According to r2SCAN, the chalcopyrite cadmium germanium arsenide (110) surface (8.4 Å thick film) has a ⟨d_NN⟩ of 2.460 angstrom, a film thickness measured between the outermost atomic centers of 7.329 angstrom and a shortest interatomic distance of 2.327 angstrom.
According to SevenNet-l3i5 (machine-learned potential), α-Al2O3 [R-3c] has a c44 of 127.8 GPa, an isotropic Poisson ratio (VRH) of 0.243, an aggregate compressional wave velocity V_P of 10.39 km/s, a shear sound speed (polycrystalline) of 6.050 km/s and a Debye temperature Θ_D from the average sound velocity of 969.6 K. Experiment gives it a C44 of 146.8 GPa (corundum, 298 K), a Poisson's ratio of 0.22 (ceramic, sintered), a longitudinal speed of sound of 11.1 km/s (sapphire, single crystal), a transverse speed of sound of 6.37 km/s (α-corundum structure, polycrystal, bulk density 3.972 g/cm3) and a Debye temperature of 1029 K (corundum, polycrystal, 298 K, from elastic constants).
At the r2SCAN level, the ZnHg₃Cd₂Te₆ (010) surface [Cm, monoclinic] (6.7 Å thick film) shows an IP of 5.4 eV.
According to PBE, N substituting for O (site 2 of 4) in BaSrTi2O6 [P4mm] (1 in 24) has a substitution energy E_sub of 5.2 eV.